DD-PBE0 on HSE06 geometries gives a pair made of a Cd atom occupying a Ga lattice site and a Mn atom occupying a Ga lattice site (Cd_Ga–Mn_Ga) in hexagonal GaN (charge +1, spin 1, about Cs symmetry, nucleus: Ga with 4 N at 1.92 to 2.01 Å, 3.22 Å from the atom with the most spin, mean of 2 alike) a ⁶⁹Ga quadrupolar coupling constant C_Q of 28.8 MHz and a spin density integrated over the atom's Voronoi cell of 0.010 electrons.